DFT results

Q: What does BEEF-vdW give for silver tetrathiophosphate (Ag3PS4) (#121)?
A: The electron effective mass is 0.21 m_e.

Q: What does LDA give for SnGe2SiO8 (Cmmm)?
A: The electron effective mass is 0.28 m_e.

Q: What does r2SCAN give for In2Ga3As5 (#44)?
A: The electron effective mass is 0.03 m_e.

Q: What does PBEsol give for B6SbP5 (#157)?
A: The electron effective mass is 0.38 m_e.

Task: estimate the r2SCAN+D3(BJ)-ATM result for FrCsAgGaF6 (F-43m).
Answer: electron effective mass 0.44 m_e

Task: estimate the rSCAN result for KGaSi (#194).
Answer: electron effective mass 0.32 m_e

Task: estimate the r2SCAN result for Mg2Cd3S4Se (R3m).
Answer: electron effective mass 0.20 m_e

Q: What does optPBE-vdW give for Cd3Zn2Se4Te (#44) (remark: doubtful: the gap is so narrow that the bands may be inverted)?
A: The electron effective mass is 0.05 m_e.